{"compound": "4H-SiC", "space_group": "P63mc, No. 186", "system": "Li replacing C (Li_C), 4H structure, lithium relaxes away from the quasi-cubic carbon site to resemble an interstitial next to a vacancy, net charge -1, 1 × 10^20 defects/cm^3, ignoring scattering by free carriers, mean over all directions", "method": "PBEsol (partly with r²SCAN force constants) + T-matrix and Boltzmann transport", "remark": "the same calculation in r2SCAN missed its lab check on dopants that give free carriers; the defect's scattering is probably a little low; from a small supercell, whose images affect the defect strongly", "300 K lattice thermal conductivity with phonon MFPs boundary-limited to 20 nm [W/(m·K)]": 20.8, "300 K lattice thermal conductivity with phonon MFPs boundary-limited to 100 nm [W/(m·K)]": 41.0, "300 K lattice thermal conductivity with phonon MFPs boundary-limited to 1000 nm [W/(m·K)]": 81.2}